First-principles data

formula  system  functional  result
the reactant complex of the gas-phase ligand exchange Ta((CH3)3CN)(N(CH3)2)3 + AlH(CH3)2 → TaH((CH3)3CN)(N(CH3)2)2 + Al(N(CH3)2)(CH3)2  singlet  ωB97X-D3(BJ)  length of the Ta–N bond that is cleaved in the reaction 1.98 Å; Mayer bond index of the Ta-N bond that the reaction cleaves 1.20; length of the Al–H bond that is cleaved in the reaction 1.70 Å; Mayer bond index of the Al-H bond that the reaction cleaves 0.55; r(Ta–H) for the bond made in the reaction 2.06 Å; bond order (Mayer) of the Ta–H bond formed on going from reactants to products 0.39
the gas-phase ligand exchange Ta(N(CH3)2)5 + Si2H6 → TaH(N(CH3)2)4 + CH3N(CH3)SiH2SiH3  -  ωB97X-D3(BJ)  R_Ta–N (reacting bond in reactant 1) 2.02 Å; MBO of the reacting Ta–N bond in reactant 1 1.10; Hirshfeld atomic charge on tantalum in reactant 1 0.73 e; Si–H interatomic distance for the bond undergoing reaction in the second reactant 1.49 Å; Mayer bond order of the reacting Si-H bond in the second reactant 0.95; Hirshfeld charge of the reacting Si atom in the second reactant 0.2 e